At the ωB97X-D3(BJ) (ωB97X-V for some structures) level, the reactant complex of the gas-phase reaction Ru(cymene) + C6H5OH → RuH(OC6H5)(cymene) (triplet; second reactant: a molecular model of a phenolic hydroxyl; surface modeled: an oxidised carbon mask, or a resist; cymene: p-cymene) shows an entropy at 298 K and 1 bar relative to the separated reactants of -189.0 J/(mol K).